Calculations on the (110) orthorhombic CrMn<sub>2</sub>C surface in #63 (7.6 Å film) with DFT-PBEsol (remark: doubtful) yield a net moment of 0.6 μB per atom.

Calculations on a Mg<sub>Na</sub> center (site 3 of 3) in rhombohedral Na<sub>3</sub>InCl<sub>6</sub> in #146 (1 in 9) with r²SCAN+SOC yield a net spin moment of the cell of 0.983 μB, a largest spin moment on one atom of 0.422 μB and a largest orbital moment on one atom, in size of 0.000 μB.

With DFT-HSE06, we obtain for a neutral Mg vacancy (site 2 of 4) in Mg7ZnO8 in Pmmm (32-atom cell) a computed widest gap near the Fermi level of 4.888 eV, a computed gap between filled and empty levels of 0.000 eV, a net spin moment of the cell of 2 μB and a largest spin moment on one atom of 0.319 μB.

With DFT-HSE06, we obtain for a (100)-cut slab of Ti<sub>2</sub>RuSi<sub>2</sub> (about 9 Å thick (on the ordered crystal's own axes), with Hf for the outermost Ti) a work function of 4.1 eV.

With r²SCAN+D3(BJ), we obtain for a two-dimensional structure of hexagonal SnSSe in #186 (1 layer) a mean electron mass of 0.34 electron masses.

With SG4, we obtain for the (110) monoclinic Ti<sub>2</sub>GeO<sub>6</sub> surface in #15 (7.7 Å film) (remark: doubtful: it includes the strain energy of another functional's geometry) a surface energy of 0.2 J/m².

With DFT-PBEsol, we obtain for the (111) L12 TmAl<sub>3</sub> surface (4.8 Å film) a density of states within about 0.2 eV of the Fermi level of 2.769 states/eV per atom, a spin polarisation near the Fermi level of -68.97 % and a largest spin moment on one atom of 1.236 μB.

With vdW-DF-C09, we obtain for the (11-20) rhombohedral Co<sub>3</sub>Ni surface in #166 (3.7 Å film) a density of states within about 0.2 eV of the Fermi level of 1.503 states/eV per atom, a spin polarisation near the Fermi level of -77.51 % and a largest spin moment on one atom of 1.890 μB.

With HSEsol, we obtain for trigonal CdGa<sub>2</sub>HfO<sub>6</sub> in #164 a computed smallest direct gap of 2.651 eV.

Calculations on tetragonal Ba<sub>2</sub>Hg in #139 with rev-vdW-DF2 yield a density of states within about 0.4 eV of the Fermi level of 0.932 states/eV per atom.

With WC, we obtain for the (001) tetragonal PdAg<sub>2</sub> surface in #139 (17.8 Å film) a surface energy of 1.3 J/m².

With HISS, we obtain for the (110) orthorhombic Ba<sub>2</sub>CdAsBi surface in #36 (4.6 Å film) (remark: doubtful: it includes the strain energy of another functional's geometry) a surface energy of 0.5 J/m².

Calculations on the (110) tetragonal Pt<sub>5</sub>Pd<sub>3</sub> surface in #123 (9.8 Å film) with BEEF-vdW yield a density of states within about 0.2 eV of the Fermi level of 1.803 states/eV per atom.

Calculations on orthorhombic Ti<sub>2</sub>TaSi<sub>6</sub> in #21 with r²SCAN+SOC yield a density of states within about 0.2 eV of the Fermi level of 0.277 states/eV per atom.

Calculations on tetragonal TiCo<sub>8</sub> in #139 with DFT-r2SCAN (remark: doubtful) yield a lattice constant a of 7.556 Å, a lattice constant c of 3.549 Å, a density of 8.512 g/cm³, a mean distance to the nearest neighbour of 2.435 Å and a shortest distance between two atoms of 2.414 Å.

Calculations on the (110) surface of MoCu in P4/mmm (7.2 Å film) with DFT-HSE06 yield a density of states within about 0.2 eV of the Fermi level of 0.640 states/eV per atom.

Calculations on trigonal ruthenium triiodide in #162 with r²SCAN+rVV10 yield a density of states within about 0.4 eV of the Fermi level of 0.856 states/eV per atom, a spin polarisation near the Fermi level of -51.21 % and a largest spin moment on one atom of 0.636 μB.

Calculations on a N<sub>O</sub> center (2-fold site) in orthorhombic MgVO<sub>3</sub> in #63 (1 in 24) with DFT (LDA) yield a net spin moment of the cell of 6.995 μB and a largest spin moment on one atom of 1.101 μB.

Calculations on orthorhombic Nb<sub>3</sub>AsP<sub>2</sub> in #43 with DFT-r2SCAN (remark: doubtful: it includes the strain energy of another functional's geometry) yield an energy of formation of -1.0 eV per atom.

With SCAN+rVV10, we obtain for the (110) surface of MgAu8Al2 in C2/m (7.7 Å film) (remark: doubtful: it includes the strain energy of another functional's geometry) a surface energy of 1.3 J/m².

Calculations on the (100) orthorhombic ordered Mg<sub>0.2</sub>Hg<sub>0.8</sub>Se<sub>0.2</sub>Te<sub>0.8</sub> surface in #44 (9.1 Å film) with PET-MAD-S 1.6 (machine-learned potential) yield a surface energy of 0.2 J/m².

With MS-PBEl, we obtain for Fe6AlSi5 in Immm (remark: doubtful: it includes the strain energy of another functional's geometry) an energy of formation of -0.5 eV per atom.

Calculations on a Li<sub>Cu</sub> center (7-fold site) in hexagonal SrCu<sub>3</sub>Ge<sub>2</sub> in #194 (1 in 18) with rev-vdW-DF2 yield a density of states within about 0.4 eV of the Fermi level of 0.383 states/eV per atom.

With DFT-HSE06, we obtain for a Zr<sub>Hf</sub>[0] center in rhombohedral Al<sub>4</sub>Hf<sub>2</sub>ZrC<sub>6</sub> in #166 (52-atom cell) (remark: doubtful) a density of states within about 0.4 eV of the Fermi level of 0.095 states/eV per atom.